## RbNa2B3O6 (C2/c)
r2SCAN, of the electrons alone, at long wavelengths results
refractive index n: 1.524
birefringence: 0.106

## Cs2Ge2O5 (Cc, #9)
r²SCAN results
volume per atom: 20.6 Å3/atom

## Li2NiSn2 (I4/mmm, #139)
r²SCAN results
signed spin polarisation of the current (majority +, minority −): 0.0 %

## La3Ga (Pm-3m)
r2SCAN+rVV10 results
ρ: 6.88 g cm⁻³
E_coh per atom: 4.25 eV per atom
DOS at EF: 1.40 per eV per atom